ωB97M-V//r2SCAN+rVV10 gives the reaction C3H9OSi* + H* → C3H10OSi at a full inhibitor layer of (dimethylamino)trimethylsilane (bound by SiMe3(NMe2) + H* → SiC3H9* + C2H7N; 3.0 per nm²) on hydroxylated monoclinic ZrO2(-111), with 4.5 bridging OH per nm² (1.33 nm² cell) (remark: r2SCAN+rVV10 missed its lab check on layers' densities and losses) an activation energy Ea of 0.71 eV, a reaction energy to the adsorbed products of 0.67 eV, a reaction energy to the separated products of 2.18 eV and a ΔE_des (gaseous product) of 1.51 eV.
r²SCAN predicts that a Ga atom (bonded to 4 O at 1.82 to 1.90 Å) in underdense amorphous InGaZnO4 of density 5.53 g/cm³ (sample 8, generated by quenching, no defect introduced) (remark: such values missed their lab check; a learned potential made the glass) has a ⁷¹Ga quadrupole coupling C_Q (eQV_zz/h) of 20.9 MHz and an asymmetry parameter of the nuclear quadrupole interaction of 0.53.
HSE06 ΔSCF on r2SCAN geometries predicts that oxygen-site sulfur next to zinc-site sodium (SO–NaZn) in B4 zinc oxide (charge +3, atom: S with 2 O at 1.63 Å, 1 Zn at 2.38 Å and 1 Na at 2.65 Å, part of the defect) (remark: such values missed their lab check, which had only other elements) has a S 2p core-level binding energy shift relative to substitutional S on the O site in charge state 0 of 5.33 eV.
ωB97M-V without VV10//ωB97X-D3(BJ) gives gaseous TiCp (name: (cyclopentadienyl)titanium) (remark: a ground state's spin is unsure) a μ_tot of 1.32 D.